DFT results

When Pd₂PtH₂ (C222₁) is calculated with GGA-PBEsol, the formation enthalpy is -0.10 eV atom⁻¹.

We ran anisotropic Eliashberg theory in r2SCAN on ZrP (Fm-3m) and found that its r2SCAN superconducting critical temperature from the anisotropic Eliashberg equations is 6.6 K.

We ran r2SCANh on NaNbMoO6 (R3) and found that its average volume per atom is 12.7 Å3/atom.

We ran r2SCAN+rVV10 on Zn2(NH2)F3 (C2) and found that its ρ_calc is 4.35 g/cc and its cohesive energy (E_coh) is 3.55 eV atom⁻¹.

We ran isotropic Eliashberg theory in PBEsol on Zr₄PdP (P4/mcc) and found that its Tc (isotropic Migdal–Eliashberg) is 1.3 K.

We ran GGA-PBEsol on PbNbS₂ (P6̄m2) and found that its ρ_calc is 7.10 g/cc and its DOS at the Fermi level is 0.31 per eV per atom.

When Ba₂ZnS₃ (Pnma) (temperature: 300, bands: hse06, carriers: holes, doping: 19) is calculated with r2SCAN's bands fitted to HSE06's (with spin-orbit coupling), the input bandgap (HSE06+SOC) is 2.91 eV.

When NaH (F4̄3m) is calculated with r²SCAN, the electronic part of the relative permittivity (εel) is 2.57, the lowest zone-centre optical mode frequency is 627 cm^-1, the highest optical phonon frequency for q → 0 including the nonanalytic term is 931 cm^-1 and the mean infrared-active phonon frequency is 627 cm^-1.

We ran r²SCAN on Li₂Cu (I4/mmm) and found that its average volume per atom is 14.5 Å3/atom.

When ZnSb₂O₄ (P4₂/mbc) is calculated with r2SCAN+rVV10, the ρ_calc is 5.82 g/cc and the cohesive energy (E_coh) is 4.19 eV atom⁻¹.

We ran r²SCAN on Li₂TbN₂ (I4/mmm) (remark: 4f moments left out) and found that its magnetic moment is 0.00 Bohr magnetons per atom.

When NaCdSb (F4̄3m) is calculated with r²SCAN, the average volume per atom is 27.8 Å3/atom.

When InSbTe (P3m1) is calculated with GGA-PBE, the ρ_calc is 6.65 g/cc, the E_compound − E_competing phases is 215 meV atom⁻¹, the cohesive energy (E_coh) is 2.49 eV atom⁻¹ and the DOS at the Fermi level is 0.64 per eV per atom.

We ran r2SCAN+rVV10 on KAuTe (Cmcm) and found that its ρ_calc is 5.98 g/cc and its cohesive energy (E_coh) is 3.10 eV atom⁻¹.

We ran r2SCAN+rVV10 on Fe₃Rh₂Ge (P3̄m1) and found that its largest local moment is 3.21 μB, its Js is 1.51 T, its absolute spin polarisation at the Fermi level is 12 % and its lowest energy among non-FM spin configurations, referenced to FM is 48 meV per magnetic atom.

When Sr₂MgAl₃ (P6₃/mmc) is calculated with r²SCAN, the ρ_calc is 3.09 g/cc, the E_compound − E_competing phases is 33 meV atom⁻¹, the cohesive energy (E_coh) is 2.90 eV atom⁻¹ and the DOS at the Fermi level is 0.58 per eV per atom.